Computed values

| crystal | system | functional | remark | result |
|---|---|---|---|---|
| freestanding WS₂ monolayer with adsorbed GeH₄ | coverage 0.72 per nm², intact | HSE06-D3//r²SCAN+rVV10 | not checked against measurements | adsorption energy E_ads (negative = exothermic) -0.33 eV |
| Ti(NMe2)4 adsorbed on fluorinated β-Ga2O3(010), with 2.9 terminal F and 8.7 bridging F per nm² | coverage 0.73 per nm², intact | HSE06-D3//r²SCAN+rVV10 | not checked against measurements; the surface is metastable, as it has a lower form | adsorption energy E_ads (negative = exothermic) -3.42 eV |
| AlF adsorbed on the Al-terminated NiAl(100) surface | - | RPBE//rev-vdW-DF2 | the same calculation in rev-vdW-DF2 missed its lab check | E_ads (negative if bound) -2.34 eV; formation energy relative to Al(s), HF(g) and H₂(g) -2.28 eV |
| AlH2I adsorbed on Al-terminated D023-ZrAl3(110) | - | rev-vdW-DF2 | this method missed its lab check | E_ads (negative if bound) -2.32 eV; formation energy relative to Al(s), HI(g) and H₂(g) -2.37 eV |
| AlH3(N(CH3)3) adsorbed on Ru(0001) precovered with 5.9 Cl per nm² | 1.02 nm² cell | optB88-vdW//rev-vdW-DF2 | the same calculation in rev-vdW-DF2 missed its lab check on clean surfaces | E_ads (negative if bound) -3.47 eV |
| TaF₄ on the Al-terminated (110) surface of Al₃Ta precovered with 2.9 I/nm² | 1.4 nm² cell | RPBE//rev-vdW-DF2 | the same calculation in rev-vdW-DF2 missed its lab check on clean surfaces | E_ads (negative if bound) -1.89 eV; E_ads − E_ads(clean surface), positive if weaker 0.03 eV |
| hexafluorobutadiene adsorbed on Si0.5Ge0.5(100), with OH on each dimer's Si and H on its Ge, on alternate sides of the row | coverage 0.82 per nm², intact | r²SCAN+rVV10 | not checked against measurements; one random arrangement of the alloy; at best metastable, as a reacted form is lower in r2SCAN+rVV10 | adsorption energy E_ads (negative = exothermic) -0.50 eV |
| ZrCp(NMe2)3 adsorbed on fluorinated rutile SnO2(110), with 4.7 terminal F and 4.7 bridging F per nm² | coverage 0.78 per nm², intact | rev-vdW-DF2//r²SCAN+rVV10 | not checked against measurements; the gap nearly closes, so it's sensitive to the cell and method; a lower structure may have been missed; depends on the slab's thickness; at best metastable, as a reacted form is lower in r2SCAN+rVV10 | adsorption energy E_ads (negative = exothermic) -2.20 eV |
| SiMe3Cl adsorbed on Ge(111), with one H on each top Ge atom | coverage 0.80 per nm², intact | RPBE-D3//r²SCAN+rVV10 | not checked against measurements | adsorption energy E_ads (negative = exothermic) -0.30 eV |
| H₂O₂ adsorbed on fluorinated anatase TiO₂(101), with 5.2 terminal F and 5.2 bridging F per nm² | coverage 0.86 per nm², intact | rev-vdW-DF2//r²SCAN+rVV10 | not checked against measurements | adsorption energy E_ads (negative = exothermic) -0.29 eV |
| adsorbed methanol (MeOH) on the bare (110) facet of IrO₂ | coverage 0.83 per nm², intact | rev-vdW-DF2 | the same calculation in r2SCAN+rVV10 missed its lab check; the thin slab distorts | adsorption energy E_ads (negative = exothermic) -2.01 eV |
| I adatom on Ir(111) precovered with 2.9 CH₂CHCH₂ per nm² | 1.03 nm² cell | optB88-vdW//rev-vdW-DF2 | the same calculation in rev-vdW-DF2 missed its lab check on clean surfaces | E_ads (negative if bound) -2.77 eV; E_ads − E_ads(clean surface), positive if weaker 0.25 eV |
| MeOH adsorbed on hydroxylated monoclinic ZrO2(-111), with 2.3 terminal OH, 2.3 bridging OH and 2.3 H2O per nm² | coverage 0.75 per nm², intact | HSE06-D3//r²SCAN+rVV10 | not checked against measurements | adsorption energy E_ads (negative = exothermic) -1.11 eV |
| Rh(EtCp)(chd) adsorbed on Rh(211) precovered with 7.9 O per nm² | 1.78 nm² cell, chd: 1,3-cyclohexadiene | RPBE//rev-vdW-DF2 | the same calculation in rev-vdW-DF2 missed its lab check on clean surfaces; the layer rearranges into a higher form than its reference, and a lower one may exist; an adsorbate's ring lies on the surface, and has nearly left its metal | E_ads (negative if bound) 1.65 eV; E_ads − E_ads(clean surface), positive if weaker 2.09 eV |
| atomic Cl adsorbed on Al/Co-terminated CoAl(110) precovered with 13.2 Al per nm² | 0.91 nm² cell | optB88-vdW//rev-vdW-DF2 | the same calculation in rev-vdW-DF2 missed its lab check on clean surfaces; the surface itself rearranges | E_ads (negative if bound) -4.10 eV; E_ads − E_ads(clean surface), positive if weaker -0.35 eV |
| W(CO)₆ on an a-HfO₂ slab with a surface density of 6.7 F per nm² | coverage 0.84 per nm², intact | ωB97M-V//r²SCAN+rVV10 | not checked against measurements; one small patch, and a learned potential made the glass; the surface is metastable, as it has a lower form | adsorption energy E_ads (negative = exothermic) -0.98 eV |
| EtOH adsorbed on α-quartz SiO2(0001) with 9.7 F per nm² | coverage 0.70 per nm², intact | r²SCAN+rVV10 | not checked against measurements | adsorption energy E_ads (negative = exothermic) -0.52 eV |
| Cu(dmap)2 adsorbed on Al/Cu-terminated θ-CuAl2(101) | dmap: 1-dimethylamino-2-propoxide | r²SCAN+rVV10//rev-vdW-DF2 | the same calculation in rev-vdW-DF2 missed its lab check; a bond is so stretched that an adsorbate may be little more than its pieces; some starts fell apart, so it may be short-lived | E_ads (negative if bound) -4.27 eV; formation energy w.r.t. Cu(s) + CH₄(g) + H₂O(g) + NH₃(g) + H₂(g) 7.26 eV |
| SiH₂I₂ adsorbed on silicon-terminated RhSi(011) with the MnP structure (lattice axes b < a < c) and a precoverage of 8.2 I per nm² | 1.58 nm² cell | RPBE//rev-vdW-DF2 | the same calculation in rev-vdW-DF2 missed its lab check on clean surfaces | E_ads (negative if bound) 0.25 eV |
| HCOOH adsorbed on silicon (100)-(2×1) terminated with one F per dimer atom | coverage 0.85 per nm², intact | RPBE-D3//r²SCAN+rVV10 | not checked against measurements; at best metastable, as a reacted form is lower in r2SCAN+rVV10 | adsorption energy E_ads (negative = exothermic) -0.51 eV |
| Ni(iPr-dad)2 adsorbed on Al-terminated Ni2Al3(10-11) | iPr-dad: 1,4-diisopropyl-1,4-diazabutadiene | r²SCAN+rVV10//rev-vdW-DF2 | the same calculation in rev-vdW-DF2 missed its lab check | E_ads (negative if bound) -2.68 eV; ΔEf [Ni(s), CH₄(g), NH₃(g), H₂(g) reference] 15.20 eV |
| CH₃ on the Al-terminated (110) surface of Al₃Ti precovered with 15.0 F/nm² | 1.4 nm² cell | r²SCAN+rVV10//rev-vdW-DF2 | the same calculation in rev-vdW-DF2 missed its lab check on clean surfaces; the surface itself rearranges; the layer rearranges into a lower form than its reference; may include a further rebuilding of the surface | E_ads (negative if bound) -2.65 eV; E_ads − E_ads(clean surface), positive if weaker -0.89 eV |
| CoH(PF3)4 adsorbed on Co/Si-terminated CoSi(100) precovered with 2.6 PF3 per nm² | 1.56 nm² cell | rev-vdW-DF2 | this method missed its lab check on clean surfaces | E_ads (negative if bound) -0.78 eV; E_ads − E_ads(clean surface), positive if weaker -0.07 eV |
| Si2H6 adsorbed on Si-terminated tetragonal MoSi2(112) precovered with 3.6 (Cp) per nm² | 1.65 nm² cell | RPBE//rev-vdW-DF2 | the same calculation in rev-vdW-DF2 missed its lab check on clean surfaces; the search may have missed a lower arrangement of the layer | E_ads (negative if bound) 0.25 eV |